Calculated properties

GdAl₂Si₂(112̄0) surface (P3̄m1, trigonal), 8.3 Å film by SevenNet-l3i5 (machine-learned potential) → γ_surf 1.00 J m-2
LaPtGa₂Al(100) surface (Imm2, orthorhombic), 8.5 Å film by PET-OMat-S (machine-learned potential) → γ_surf 1.09 J m-2
BaOsF6 (R-3m), (11-20) surface, 3.8 Å film by PBEsol → γ_surf 0.21 J m-2
CsTiTe₂(001) surface (C2/c, monoclinic), 5.9 Å film by r²SCAN → γ_surf 0.50 J m-2
PtCu₅Zn₆(001) surface (Immm, orthorhombic), 5.7 Å film by MACE-MPA-0 (machine-learned potential) → γ_surf 1.18 J m-2
MgSO₄(100) surface (I4̄, tetragonal), 13.1 Å film by HSE06 → γ_surf 0.48 J m-2
La3GeS2 (P-3m1), (11-20) surface, 4.2 Å film by r2SCAN+SOC (remark: doubtful: it includes the strain energy of another functional's geometry) → γ_surf 1.01 J m-2
Sc₅Ru₄In(110) surface (P4/mmm, tetragonal), 9.1 Å film by mBEEF (remark: doubtful: it includes the strain energy of another functional's geometry) → γ_surf 1.80 J m-2
Cs₂TlRuF₆(110) surface (Fm3̄m, cubic), 13.0 Å film by mBEEF (remark: doubtful: it includes the strain energy of another functional's geometry) → γ_surf 0.10 J m-2
Ag₂SnSe₃(010) surface (Fdd2, orthorhombic), 12.8 Å film by r²SCAN (remark: doubtful: it includes the strain energy of another functional's geometry) → γ_surf 0.32 J m-2
SrRu₂Ge₂(100) surface (I4/mmm, tetragonal), 4.3 Å film by r²SCAN → γ_surf 1.69 J m-2
ilmenite-type ZnGeO₃(101̄1) surface, 16.5 Å film by HSE06 → γ_surf 1.40 J m-2